Simulation summary

r2SCAN+rVV10 gives F-43m ZrCoBi(110)/P2_13 FeSi(110) a work of separation of 3.67 J/m², a shortest distance across of 2.36 Å and an interface dipole of -1.89 eV.